Calculated properties

According to RPBE on r²SCAN geometries, vacancy-assisted iridium migration in titanium disilicide (TiSi$_2$) (Fddd) (occupying the Ti lattice site, associated with a missing Ti atom, lattice constants in the order c > b > a) (remark: not checked against measurements; an upper bound; activation energies built on it missed their lab check) has a migration barrier (along [1-10]) of 3.82 eV, a upper bound on the migration barrier (in all three dimensions) of 4.06 eV and a top of the highest hop in which the guest moves (above the lowest guest-vacancy pair) of 3.73 eV.
At the DFT (PBEsol) level, Mn diffusion along the coincidence interface of Cu(111) with Al-terminated wurtzite AlN(0001) (13:9 coincidence cell, rotation angle 13.9°, AlN strained by -2.2% and -2.2%) (remark: the same calculation in r2SCAN missed its lab check; an idealized interface) shows a segregation energy from its most stable site in bulk Cu (negative if bound) of -0.05 eV.
At the r2SCAN meta-GGA level, an O atom (bonded to 3 Ga; 2.48 Å from the defect) at interstitial H (charge -1; as H on metal; nearest metals Ga at 1.7 Å, Ga at 1.8 Å, Ga at 2.6 Å, Zn at 2.7 Å and In at 3.1 Å) in amorphous mixed oxide of indium, gallium and zinc in the atomic proportions 1:4:1 (remark: such values missed their lab check; a learned potential made the glass; usually not the lowest form at this charge) shows a quadrupole coupling C_Q of ¹⁷O of 5.66 MHz and a field-gradient asymmetry η of 0.41.
According to r2SCAN meta-GGA, rutile GeO$_2$ (P42/mnm) with a 2.08% H fraction on the O sublattice (1.5×10²¹ cm⁻³) (periodic dopants in the neutral charge state, lattice vectors of the r2SCAN-relaxed undoped host, spin-orbit effects omitted) (remark: not checked against measurements) has a spectral weight kept by the unfolded band (at the Fermi surface) of 57 %, a share of the band on H (at the Fermi surface) of 0.7 % and a share of the band on the replaced atom before doping (at the Fermi surface) of 0.9 %.
According to r²SCAN+rVV10, a gain peak (mostly the symmetric stretch of H bonded to Mo and Si) in the infrared difference spectrum (after less before, reacting groups only, field normal to the surface, 20 cm-1 line width) of the step SiH2Cl2 → SiH2Cl* + Cl* on clean Mo(110) (1.1 nm² surface cell) (remark: such values missed their lab check in r2SCAN+rVV10; the product may have lower forms) has a harmonic wavenumber of 1547 cm-1.
According to HSE06 on r²SCAN geometries, an O atom (bonded to 2 In and 1 Ga; 3.94 Å from the defect) at an O vacancy holding two H (charge 0; as two H on metals; the missing O was bonded to 3 In and 1 Ga; nearest metals In at 2.1 Å, Ga at 2.2 Å, In at 2.4 Å, In at 2.4 Å and Ga at 3.7 Å) in amorphous mixed oxide of indium, gallium and zinc in the atomic proportions 3:2:1 (remark: such values missed their lab check; a learned potential made the glass) has a quadrupole coupling C_Q of ¹⁷O of 4.57 MHz.
At the HSE06 hybrid DFT level, nitrogen on the oxygen site next to fluorine on the oxygen site ($\mathrm{N_{O}}$–$\mathrm{F_{O}}$) in anatase titanium(IV) oxide (I4$_1$/amd) (charge +1, spin 1/2, about Cs symmetry, nucleus: Ti with 4 O at 1.85 to 1.93 Å, 1 N at 2.00 Å and 1 F at 2.26 Å, 2.0 Å from the atom with the most spin) (remark: this charge is never the stable one) shows a net p spin on the atom (in its PAW sphere) of -0.002 electrons and a net d spin on the atom (in its PAW sphere) of -0.023 electrons.
According to r²SCAN+rVV10, the reaction Si-Si + H2S → Si-SH + H-Si of one molecule with one Si-Si bond in hydrogenated amorphous silicon-carbon alloy (a-SiC:H) with 42 at.% H (model composition Si$_{40}$C$_{44}$H$_{60}$) (at one 2.39 Å bond picked for a low product, with the attacked Si bonded to 2 C and 2 Si, and the leaving Si to 1 H, 2 C and 1 Si at angles of 98°, 116° and 116° to the bond) (remark: this method missed its lab check on reaction energies; the glass is a bond-switching model) has a reaction energy (from the free gas and the empty glass, negative if favourable) of -0.03 eV.
According to r²SCAN+rVV10, the etch step (*O)3SiCl + HF(g) → (*O)2SiClF + *OH (HF breaking the Si-O back bond) on Cl-terminated α-cristobalite SiO$_2$(101) (4.9 Cl nm⁻²) (cell area 1.63 nm²) has a length of the new Si-F bond in the product of 1.59 Å and a length of the new O-H bond in the product of 0.96 Å.
According to r²SCAN+rVV10, a 6-atom Sb cluster on TiN(111), with a full layer of O in the places of the next N (lowest heaped or upright form) (remark: an idealized termination) has a shortest Sb-Sb distance within the cluster of 2.80 Å, a shortest distance to a surface O atom of 2.12 Å, a net Bader charge on the cluster of 1.50 e, a net Hirshfeld spin moment on the cluster of 0.0 μB and an adhesion energy against the free cluster frozen in this shape (positive if bound) of 2.37 eV.
At the r²SCAN+rVV10 level, an I atom (bonded to 2 La of the surface; accepting 2 H bonds from O) of reacted SiH2I2 (split into H2ISi (on O) and I (on La)) on hydroxylated hexagonal La$_2$O$_3$(0001) with a surface OH concentration of 10.0 × 10¹⁴ cm⁻² (surface coverage 0.83 nm⁻²) (remark: one of several forms of this termination; the surface is metastable, as it has a lower form; other products may be lower) shows a shortest bond length I-La (to the surface) of 3.60 Å, a longest bond length I-La (to the surface) of 3.66 Å, a shortest hydrogen-bond length from H to its acceptor (accepted from O) of 2.62 Å and a height above the adsorbate-free surface's top heavy atom of 1.3 Å.
At the HSE06 hybrid DFT level, N on O's site with added F near the interface of amorphous SiO2 on amorphous InGaZnO4 (3.0 Å into the amorphous InGaZnO4 from interface 1) (remark: one site in one model; its depth differs with its charge) shows a net spin moment (charge state +4) of 0.00 μB.
At the DD-r²SCAN level, chlorine on the carbon site next to antisite carbon on the silicon sublattice ($\mathrm{Cl_{C}}$–$\mathrm{C_{Si}}$) in 4H-carborundum (hexagonal (h) C site and quasicubic (k) Si site, spin moment 0 μB (q = +3) and 1 μB (q = +2), metastable at q = +2) (remark: such barriers missed their lab check, and real ones can be far lower) shows a classical capture barrier from the configuration-coordinate curves (hole capture at charge +2) of 0.19 eV and a Marcus capture barrier (hole capture at charge +2) of 0.23 eV.
At the r²SCAN+rVV10 with HSE06 band edges level, interstitial oxygen ($\mathrm{O_{i}}$) in ordered Mg$_{0.5}$Zn$_{0.5}$Se (P$\bar{4}$m2) (alloy with an ordered atomic arrangement) (remark: a lower state may be missing) shows a highest stable charge of 1 e and a lowest stable charge of -2 e.
At the PW6B95-D3(BJ)//ωB97X-D3(BJ) level, the protonolysis reaction NbI$_5$ + HN(CH$_3$)$_2$ → Nb(N(CH$_3$)$_2$)I4 + HI in the gas phase (remark: the same calculation in ωB97M-V missed its lab check on transition metals' reaction enthalpies) shows a reaction enthalpy at 298 K of -3.6 kJ/mol.
According to LAK on r²SCAN geometries, an O atom (bonded to 1 In, 2 Ga and 1 Zn; 3.71 Å from the defect) at two interstitial H from a split H2 (charge 0; as one H on metal and a hydroxyl; the metals nearest to either H are Zn at 1.7 Å, Zn at 1.8 Å, Ga at 2.3 Å, Zn at 2.5 Å and In at 2.7 Å) in amorphous In-Ga-Zn oxide (In:Ga:Zn = 1:3:6) (remark: such values missed their lab check; a learned potential made the glass) has a quadrupole coupling C_Q of ¹⁷O of -2.20 MHz.
At the HSE06 on r²SCAN geometries level, a Zn atom (bonded to 5 O; 3.87 Å from the defect) at an O vacancy (charge +2; the missing O was bonded to 1 Ga and 3 Zn; nearest metals Zn at 2.1 Å, Zn at 2.3 Å, Zn at 2.5 Å, Ga at 3.1 Å and Zn at 3.3 Å) in a-GaZnO (Ga:Zn = 1:2) (remark: such values missed their lab check; a learned potential made the glass; includes a lasting rearrangement of the glass; the sign means little, as η is near 1) shows a quadrupole coupling C_Q of ⁶⁷Zn of -24.1 MHz.
At the PBEsol ΔSCF on r²SCAN geometries level, fluorine on the nitrogen site next to cadmium on the gallium site ($\mathrm{F_{N}}$–$\mathrm{Cd_{Ga}}$) in gallium mononitride (GaN) (charge -1, atom: Cd with 3 N at 2.17 to 2.26 Å and 1 F at 2.24 Å, part of the defect) (remark: such values missed their lab check, which had only other elements) shows a core-level Cd 3d binding-energy shift (relative to Cd on Ga's site at charge -1) of 0.18 eV.
At the rev-vdW-DF2 level, O penetration into Ru(0001) (most weakly bound atom of a 15.7 atoms/nm² O adlayer (9 per cell), the rest remaining adsorbed, from its most stable subsurface site within 2.15 Å of the surface to its most stable site at a depth of 2.15–4.3 Å) (remark: not checked against measurements) shows an overall barrier (without zero-point energy) of 1.69 eV, a zero-point correction to the barrier of -0.03 eV and a rate prefactor (300 °C) of 8.4e+12 s⁻¹.
According to r²SCAN+rVV10, a shorted Ru(0001)/t-HfO$_2$(100) (P42/nmc)/Ru(0001) capacitor (8 cation planes thick, clamped to the polar phase's lattice, pseudocubic indices, fourfold axis in the plane along the polar phase's long axis, hcp Ru strained to fit the film, abrupt single-domain model, planes counted from an interface, mean of both sides) (remark: not checked against measurements; the electrode is strained by up to 6.4%; the film's middle turned polar) has a mean cation Bader charge in cation plane 1 of 2.46 e, a mean cation Bader charge in cation plane 2 of 2.65 e, a mean cation Bader charge in cation plane 3 of 2.66 e and a mean cation Bader charge in cation plane 4 of 2.66 e.
According to HSE06 hybrid DFT, Ni on Zn's site in wurtzite ZnO (P63mc) (charge 0, spin 1, about Cs symmetry, nucleus: O with 4 Zn at 1.97 to 1.98 Å, 3.18 Å from the atom with the most spin) (remark: rough, as it's sensitive to the k-mesh) has an isotropic ¹⁷O hyperfine coupling a of -0.17 MHz and an axial ¹⁷O hyperfine coupling b (A∥ = a + 2b) of -0.41 MHz.
According to r2SCAN meta-GGA, interstitial helium ($\mathrm{He_{i}}$) in nickel monoaluminide (NiAl) (Pm$\bar{3}$m) (another low-energy site, He with 2 Ni and 4 Al neighbors, 1.43 Å from the nearest ideal Ni lattice position) has a Bader charge of He of -0.20 e and a Bader volume of He of 4.1 Å³.
At the PBEsol ΔSCF on r²SCAN+rVV10 geometries level, a C atom (in CH3; bonded to 3 H, and to Ge of the surface; one of 2 alike) of the adsorbed product of the step InMe2* → InMe* + Me* (earlier: InMe3 dissociates at its bond to Me) on bare Ge(100), with buckled dimers (p(2×2)) (coverage 0.78 per nm²) (remark: its lab check passed, but had no case like this; the product may have lower forms) shows a core-level C 1s binding energy (from the vacuum level of the adsorbate-free surface, calibrated to one measured line) of 288.64 eV.
At the PBEsol on HSE06 geometries level, an O vacancy with added H (charge -1; 0.8 Å into the amorphous SiO2 from the interface; nearest its centre are O at 1.2 Å, Si at 1.3 Å and H at 1.3 Å) in a stack of SiO$_2$ film on (11$\bar{2}$0)-oriented 4H-SiC (remark: atoms' shifts narrowly missed their lab check; one small model of the interface; its carriers may lie in a trap of the stack's own; the passivant doesn't stay bonded at the defect) shows an initial-state C 1s binding-energy shift caused by the defect (one atom 2.8 Å from the defect's centre) of -0.46 eV, an initial-state Si 2p binding-energy shift caused by the defect (one atom 3.0 Å from the defect's centre) of -0.71 eV, an initial-state C 1s binding-energy shift caused by the defect (one atom 3.1 Å from the defect's centre) of -0.58 eV, an initial-state Si 2p binding-energy shift caused by the defect (one atom 3.2 Å from the defect's centre) of -0.91 eV, an initial-state C 1s binding-energy shift caused by the defect (one atom 3.3 Å from the defect's centre) of -0.18 eV and an initial-state O 1s binding-energy shift caused by the defect (one atom 3.8 Å from the defect's centre) of -0.25 eV.
According to PBE0-D3(BJ) on r²SCAN+rVV10 geometries, the reaction As-Se + HCl → As-Cl + H-Se of one molecule with one As-Se bond in As$_2$Se$_3$ in non-crystalline form (one site selected for a low-lying transition state and product, d(As–Se) = 2.43 Å, ∠As–Se–As = 88°, attacked As with 3 Se neighbors, leaving Se with 2 As) (remark: the same calculation in r2SCAN+rVV10 missed its lab check on reaction energies; a learned potential made the glass) has a reaction energy (from the free gas and the empty glass, negative if favourable) of -0.31 eV.
According to r²SCAN+rVV10//rev-vdW-DF2, CH$_3$NH$_2$* → CH$_3$NH* + H* on Si/Ti-terminated Ti$_5$Si$_3$(0001) (remark: not checked against measurements; run without spin, with rev-vdW-DF2's change with spin added; the program warned about an electronic state) has a reaction energy (each species adsorbed separately) of -1.84 eV.
At the ωB97M-V//r²SCAN+rVV10 level, SiHCl3 adsorbed on bare AlN(10-10) (coverage 1.08 per nm², intact) (remark: not checked against measurements; partly dissociated, with a bond stretched by over 18%; at best metastable, as a reacted form is lower in r2SCAN+rVV10) shows an adsorption energy (negative if bound) of -3.06 eV.
According to r²SCAN+rVV10, polar orthorhombic (Pca21) Hf0.5Zr0.5O2 with Y on 12.5% of the cation sites and compensating vacancies on 3.12% of the O sites (clamped to the polar phase's (001) plane at -2% biaxial strain, in its own lowest orientation, one quasi-random Hf14Zr14Y4O62 cell) has a volume per cation site of 33.94 Å³ and a mean in-plane stress (positive if tensile) of -2.8 GPa.
At the binary-encounter-Bethe (BEB) theory on G0W0 levels//ωB97X-D3(BJ) level, gaseous BrF5 (name: bromine pentafluoride) (remark: not checked against measurements) shows an electron energy at the peak of the ionization cross section of 115 eV.
At the r2SCAN meta-GGA level, an In atom (bonded to 5 O and 1 H; to 5 O without the defect; 1.82 Å from the defect) at interstitial H (charge -1; as H on metal; nearest metals Zn at 1.6 Å, In at 1.8 Å, Zn at 2.4 Å, Zn at 2.9 Å and Zn at 3.1 Å) in amorphous In-Zn oxide (In:Zn = 1:2) (remark: such values missed their lab check, which had only other elements; a learned potential made the glass; usually not the lowest form at this charge) shows a quadrupole coupling C_Q of ¹¹⁵In of -278 MHz and a field-gradient asymmetry η of 0.80.
According to HISS, rhodium on the tin site ($\mathrm{Rh_{Sn}}$) in rutile tin(IV) oxide (overall spin moment 1 μB when the defect charge is 0, 0 μB when it is -1) (remark: such barriers missed their lab check, and real ones can be far lower) has a classical capture barrier from the configuration-coordinate curves (electron capture at charge 0) of 0.18 eV, a Marcus capture barrier (electron capture at charge 0) of 0.19 eV, a classical capture barrier from the configuration-coordinate curves (hole capture at charge -1) of 1.09 eV and a Marcus capture barrier (hole capture at charge -1) of 0.99 eV.
At the harmonic transition-state theory on r²SCAN+rVV10//rev-vdW-DF2 level, Si$_2$Cl$_6$* dissociation to 2 SiCl$_3$* on the Si termination of NiSi$_2$(111), precovered with 15.6 Si per nm² (supercell area of 1.15 nm²) (remark: the same calculation in rev-vdW-DF2 missed its lab check on clean surfaces' barriers; a lower path, on which other bonds change too, may exist; only an estimate, as no saddle converged; may be too fast, as any rise to the separated fragments isn't counted; further bonds break past the saddle) shows a log10 of the forward rate constant in s⁻¹ (200 °C) of -13.8, a log10 of the forward rate constant in s⁻¹ (300 °C) of -8.8, a log10 of the forward rate constant in s⁻¹ (400 °C) of -5.2 and a log10 of the reaction probability per collision from the gas (300 °C) of -22.1.